rock-salt PbTe (space group Fm-3m) by HSE => calculated smallest direct gap 1.225 eV [experimental value: smallest direct gap 0.32 eV (rocksalt, 300 K)]